Formula  Symmetry  System  Method  Result
vacancy-ordered double perovskite Rb2SnCl6  Fm-3m  -  DFT (r2SCAN)  average electron effective mass 0.53 m_e
tetragonal intermetallic PtFeCo3Ni3  P4mm  -  r²SCAN+rVV10  magnetic moment 1.37 μ_B/atom
CoFeNi2  P4mm  -  DFT-PBE  magnetic moment 1.37 μ_B/atom
WSe2  -  sheet  hybrid DFT (HSE06)  computed electronic band gap 2.01 eV